Calculated properties

According to r2SCAN ΔSCF on r2SCAN+rVV10 geometries, a C atom (bonded to 2 H, N and C) of intact adsorbed EtNH2 on bare NiAl(110) (coverage 1.08 per nm²) (remark: not checked against measurements) has an initial-state part of the C 1s shift (relative to C bonded to 2 H, N and C in gaseous EtNH2, after adding the adsorbate-free surface's work function) of 1.81 eV.